Compound	Symmetry	Case	Theory	Remark	Result
HfO₂:Mg (Pca2₁, 3.12% cation-site substitution, 1.56% of O sites vacant for charge balance)	-	(111) film, -2% biaxial strain, Hf₃₁MgO₆₃ SQS cell, single domain, axis 1 = long axis, axis 3 ∥ P (fluorite reference)	r2SCAN meta-GGA	not checked against measurements	elastic constant C11 423 GPa; elastic constant C22 420 GPa; elastic constant C33 413 GPa; elastic constant C23 142 GPa; elastic constant C13 133 GPa; elastic constant C12 170 GPa
initial complex of RhCl(CO)₂ with SiH(CH₃)₃ on the gas-phase ligand-exchange pathway to RhH(CO)₂ + SiCl(CH₃)₃	-	singlet state	ωB97X-D3(BJ)	-	entropy change from the isolated reactants at 298 K and 1 bar -163.5 J/(mol K); Rh–Si bond length (additional bond between the reactants) 2.66 Å; Mayer bond index of the additional Rh–Si bond joining the two reactants 0.34; Hirshfeld partial charge summed over the first reactant's atoms -0.12 e
the aqueous cleavage of the Y-O bond of Y(OH)2(H2O)-OSi(OH)3 (a cluster model of a silicate of Y) by acid hydrolysis with H3O⁺	-	3 further explicit waters, etchant at 1 mol/L, hydrolysis	ωB97M-V/SMD//B3LYP-D4	this method missed its lab check; includes the metal's uptake of water; the metal may hold too few waters; forms with a further bridge, which can be much lower, were left out	E_elec(RC) rel. to isolated reactants -170.9 kJ mol⁻¹; classical barrier height for Y–O bond rupture relative to separated reactants -132.5 kJ mol⁻¹; electronic energy of the post-reactive complex measured from the reactants at infinite separation -141.4 kJ mol⁻¹
Si	Fd3̄m	Fe on an interstitial site at the Shockley partial with a 30° angle between Burgers vector and dislocation line, Burgers vector 1/6⟨112⟩, line along ⟨110⟩, glide plane (111), core structure: glide set, with its core atoms paired along the line, one defect per 15.4 Å of line	HSE06 on r2SCAN geometries	not checked against measurements	most stable charge state at the dislocation core with the Fermi level at mid-gap 1 e; ground-state charge of the defect in bulk material away from the dislocation, EF at the middle of the band gap 1 e; +1/0 charge-state transition energy at the dislocation core, referenced to the bulk valence band edge 0.62 eV; +1/0 charge-state transition energy in the bulk crystal, away from the dislocation, referenced to the bulk valence band edge 0.75 eV